First-principles data

formula; symmetry; case; theory; remark; result
TaW; Fd-3m; -; DFT (PBEsol); -; "electronic DOS in a window of about ±0.2 eV centered on the Fermi energy 0.700 states/eV per atom; average electron speed at the Fermi level 6.843 10⁵ m/s; arithmetic mean of the Voigt and Reuss shear moduli 86.69 GPa; isotropic Young's modulus in the Voigt–Reuss–Hill (VRH) scheme 234.5 GPa; C11 398.9 GPa; C12 198.8 GPa"
TiPtNiZn; I-4m2; -0.75% uniaxial strain along [100]; LAK; doubtful: the average over energy may be far from the value at the Fermi level itself, and can even change the other way; electronic DOS in a window of about ±0.2 eV centered on the Fermi energy 0.358 states/eV per atom